amorphous In-Zn oxide (In:Zn = 1:5), O atom (neighbours Zn at 1.95 Å (which has 4 O), In at 2.11 Å (6 O), In at 2.14 Å (6 O); 3.74 Å from the defect) at an O vacancy with one H 2.7 Å away (charge -1; as H on metal; the missing O was bonded to 4 Zn; the metals nearest to the vacant site are Zn at 1.6 Å, Zn at 1.7 Å, Zn at 1.7 Å, Zn at 2.8 Å and Zn at 3.1 Å) by LAK ΔSCF on r2SCAN geometries (remark: not checked against measurements; a learned potential made the glass; metals trap two of the electrons, and in HSE06 such forms are almost never as stable as charge +1; without the cell's charged background, about 0.2 eV higher per unit of positive charge) → core-level O 1s binding-energy shift (relative to its element's mean in the defect-free film) -0.53 eV